Ni2P2O7 (dinickel diphosphate) in #12, (110) face, 14.9 Å thick film by HSE06 (remark: not the ground state) -> mean distance to the nearest neighbour 1.614 Å, distance between the film's outermost nuclei 14.00 Å, shortest distance between two atoms 1.512 Å
Al3 Nb2 Ni1 in #194, (10-10) face, 4.4 Å thick film by HSE06 -> density of states within about 0.2 eV of the Fermi level 0.560 states/eV per atom